At the DFT (PBEsol) level, Ti3Si5Ge [C2] shows a ΔHf of -0.62 eV/atom.